{"compound": "hexagonal BaCuP", "space_group": "P6̄m2", "method": "r2SCAN", "m* of holes parallel to the (001) plane [m0]": 0.21, "hole mass parallel to the c-axis [m0]": 1.2}
{"compound": "trigonal ordered Cs₁.₅K₀.₅NaAs", "space_group": "P3m1", "method": "r2SCAN+rVV10", "energy separation between the two highest valence bands [eV]": 0.00}
{"compound": "trigonal BiAlSbO₆", "space_group": "P3̄1c", "method": "r2SCAN", "density of states at the Fermi energy including spin-orbit interaction [per eV per atom]": 0.24}
{"compound": "monoclinic NiVSe₄", "space_group": "P2/m", "method": "r2SCAN+rVV10", "absolute value of eQV_zz/h at the vanadium nucleus [MHz]": 4.98, "highest nuclear quadrupole resonance frequency of vanadium [MHz]": 1.05}
{"compound": "orthorhombic YTiS₃", "space_group": "Pnma", "method": "r2SCAN", "elastic stiffness C11 [GPa]": 177, "elastic stiffness C12 [GPa]": 60.2, "elastic stiffness C13 [GPa]": 65.5, "elastic stiffness C22 [GPa]": 147, "elastic stiffness C23 [GPa]": 45.4, "elastic stiffness C33 [GPa]": 125}
{"compound": "tetragonal ordered Ti₃In₀.₇₅Ga₀.₂₅", "space_group": "P4/mmm", "method": "r2SCAN", "bulk modulus K [GPa]": 102}
{"compound": "triclinic Ba₂C₂I", "space_group": "P1̄", "method": "r2SCAN+rVV10", "elastic stiffness C11 [GPa]": 52.5, "elastic stiffness C12 [GPa]": 25.1, "elastic stiffness C13 [GPa]": 23.9, "elastic stiffness C22 [GPa]": 48.6, "elastic stiffness C23 [GPa]": 24.1, "elastic stiffness C33 [GPa]": 44.0}
{"compound": "Sr3Ga10GeO20", "space_group": "C2/m", "method": "r2SCAN", "energy separation between the two highest valence bands [eV]": 0.06}
{"compound": "monoclinic TlCaMnCl₅", "space_group": "C2/c", "method": "r2SCAN+U+rVV10", "total magnetic moment per atom [μB per atom]": 0.0}
{"compound": "hexagonal SrAg₆In₄", "space_group": "P6̄", "method": "r2SCAN", "ρλ product along the least favorable axis [×10⁻¹⁶ Ω m²]": 15.2}
{"compound": "orthorhombic Y₆IrS₄", "space_group": "Cmcm", "method": "r2SCAN", "calculated E_g [eV]": 0.0}
{"compound": "orthorhombic manganese sulphate", "space_group": "Pnma", "method": "r2SCAN+U", "number of electrons in occupied 3d states per Mn atom": 5.1, "manganese 3d band centre (filled states only, valence band top at zero) [eV]": -2.18, "number of electrons in occupied 3p states per S atom": 1.2, "sulfur 3p band centre (filled states only, valence band top at zero) [eV]": -7.33, "number of electrons in occupied 2p states per O atom": 5.0, "oxygen 2p band centre (filled states only, valence band top at zero) [eV]": -4.11}
{"compound": "rhombohedral plutonium monosulphide", "space_group": "R3̄m", "method": "r2SCAN", "absolute local spin moment on Pu including SOC [μ_B]": 4.64}
{"compound": "orthorhombic Rb₂SnBr₃Cl", "space_group": "Immm", "method": "r2SCAN+rVV10", "conduction-band effective mass [m0]": 0.20}
{"compound": "Hf2Ni2Cu3", "space_group": "C2/m", "method": "r2SCAN", "ħω_p [eV]": 4.08, "rms electron group velocity at E_F [×10⁵ m/s]": 3.90, "λ × ρ_0 [×10⁻¹⁶ Ω m²]": 12.5, "ω_p,min [eV]": 3.59, "largest principal value of ω_p [eV]": 4.34, "electrical resistivity times electron mean free path (ρ·λ) for transport along the best axis [×10⁻¹⁶ Ω m²]": 11.0}
{"compound": "monoclinic SeI₃", "space_group": "C2/m", "method": "r2SCAN+rVV10", "number of electrons in occupied 4p states per Se atom": 3.9, "selenium 4p band centre (filled states only, valence band top at zero) [eV]": -3.61, "number of electrons in occupied 5p states per I atom": 5.0, "iodine 5p band centre (filled states only, valence band top at zero) [eV]": -1.98}